Within AMSET without the carriers' screening of phonons (r2SCAN's bands fitted to HSE06's, with spin-orbit coupling), Cu2ZnSiTe4 (I-4) (temperature: 600, bands: hse06, carriers: holes, doping: 19) is found to have a thermoelectric power from AMSET for 10¹⁹ holes/cm³ at 600 K of 362 μV K⁻¹, a maximum p-type power factor at 600 K from AMSET of 30.9 μW/(cm K²), a peak thermoelectric power factor (PF) for holes along the most favorable axis calculated with AMSET at 600 K of 31.2 μW/(cm K²), a p-type power factor anisotropy at 600 K (AMSET, best-axis peak over worst-axis value at the same doping) of 1.0 and a p-type zT_max at 600 K for an assumed κ_lat of 1.01.
Within AMSET without the carriers' screening of phonons (r2SCAN's bands fitted to HSE06's, with spin-orbit coupling), AuS (C2/m, monoclinic) (temperature: 600, bands: hse06, carriers: holes, doping: 19) is found to have a thermoelectric power from AMSET for 10¹⁹ holes/cm³ at 600 K of 413 μV K⁻¹, a maximum p-type power factor at 600 K from AMSET of 32.6 μW/(cm K²), a peak thermoelectric power factor (PF) for holes along the most favorable axis calculated with AMSET at 600 K of 41.3 μW/(cm K²), a p-type power factor anisotropy at 600 K (AMSET, best-axis peak over worst-axis value at the same doping) of 1.8 and a p-type zT_max at 600 K for an assumed κ_lat of 1.12.
BaCu2SiTe4 (Cc) (temperature: 600, bands: hse06, carriers: holes, doping: 19) was studied in AMSET without the carriers' screening of phonons (r2SCAN's bands fitted to HSE06's, with spin-orbit coupling), where its thermoelectric power from AMSET for 10¹⁹ holes/cm³ at 600 K equals 346 μV K⁻¹, its maximum p-type power factor at 600 K from AMSET equals 9.4 μW/(cm K²), its peak thermoelectric power factor (PF) for holes along the most favorable axis calculated with AMSET at 600 K equals 12.5 μW/(cm K²), its p-type power factor anisotropy at 600 K (AMSET, best-axis peak over worst-axis value at the same doping) equals 2.0 and its p-type zT_max at 600 K for an assumed κ_lat equals 0.38.
Within AMSET without the carriers' screening of phonons (r2SCAN's bands fitted to HSE06's, with spin-orbit coupling), Ba4Zn4Sn19 (I-43m) (temperature: 600, bands: hse06, carriers: holes, doping: 19) is found to have a thermoelectric power from AMSET for 10¹⁹ holes/cm³ at 600 K of -3 μV K⁻¹ and a p-type power factor anisotropy at 600 K (AMSET, best-axis peak over worst-axis value at the same doping) of 1.0.
CuAgAsP₃ (P2₁, monoclinic) (temperature: 600, bands: hse06, carriers: holes, doping: 19) was studied in AMSET without the carriers' screening of phonons (r2SCAN's bands fitted to HSE06's, with spin-orbit coupling), where its thermoelectric power from AMSET for 10¹⁹ holes/cm³ at 600 K equals 449 μV K⁻¹.
Within AMSET without the carriers' screening of phonons (r2SCAN's bands fitted to HSE06's, with spin-orbit coupling), MgZnSb₂ (Pca2₁, orthorhombic) (temperature: 600, bands: hse06, carriers: holes, doping: 19) is found to have a thermoelectric power from AMSET for 10¹⁹ holes/cm³ at 600 K of 263 μV K⁻¹, a maximum p-type power factor at 600 K from AMSET of 13.0 μW/(cm K²), a peak thermoelectric power factor (PF) for holes along the most favorable axis calculated with AMSET at 600 K of 15.9 μW/(cm K²), a p-type power factor anisotropy at 600 K (AMSET, best-axis peak over worst-axis value at the same doping) of 1.6 and a p-type zT_max at 600 K for an assumed κ_lat of 0.46.
Rb₂LiSb (P6₃/mmc, hexagonal) (temperature: 600, bands: hse06, carriers: holes, doping: 19) was studied in AMSET without the carriers' screening of phonons (r2SCAN's bands fitted to HSE06's, with spin-orbit coupling), where its thermoelectric power from AMSET for 10¹⁹ holes/cm³ at 600 K equals 366 μV K⁻¹, its maximum p-type power factor at 600 K from AMSET equals 2.4 μW/(cm K²), its peak thermoelectric power factor (PF) for holes along the most favorable axis calculated with AMSET at 600 K equals 3.1 μW/(cm K²), its p-type power factor anisotropy at 600 K (AMSET, best-axis peak over worst-axis value at the same doping) equals 3.5 and its p-type zT_max at 600 K for an assumed κ_lat equals 0.13.
TlLaSe₂ (Fd3̄m, cubic) (temperature: 600, bands: hse06, carriers: holes, doping: 19) was studied in AMSET without the carriers' screening of phonons (r2SCAN's bands fitted to HSE06's, with spin-orbit coupling), where its thermoelectric power from AMSET for 10¹⁹ holes/cm³ at 600 K equals 383 μV K⁻¹, its maximum p-type power factor at 600 K from AMSET equals 7.8 μW/(cm K²), its peak thermoelectric power factor (PF) for holes along the most favorable axis calculated with AMSET at 600 K equals 7.8 μW/(cm K²), its p-type power factor anisotropy at 600 K (AMSET, best-axis peak over worst-axis value at the same doping) equals 1.0 and its p-type zT_max at 600 K for an assumed κ_lat equals 0.35.
Within AMSET without the carriers' screening of phonons (r2SCAN's bands fitted to HSE06's, with spin-orbit coupling), CsIn₅Te₈ (P2, monoclinic) (temperature: 600, bands: hse06, carriers: holes, doping: 19) is found to have a thermoelectric power from AMSET for 10¹⁹ holes/cm³ at 600 K of 512 μV K⁻¹, a maximum p-type power factor at 600 K from AMSET of 8.6 μW/(cm K²), a peak thermoelectric power factor (PF) for holes along the most favorable axis calculated with AMSET at 600 K of 13.3 μW/(cm K²), a p-type power factor anisotropy at 600 K (AMSET, best-axis peak over worst-axis value at the same doping) of 138.3 and a p-type zT_max at 600 K for an assumed κ_lat of 0.40.